DFT results

Compound & System & Method & Widest angle at silicon between Si–Cl and Si–N bonds [degrees] \\
\hline
gaseous SiCl3(NiPr2)⁻ & doublet, anion of: trichloro(diisopropylamino)silane & ωB97X-D3(BJ) & 104 \\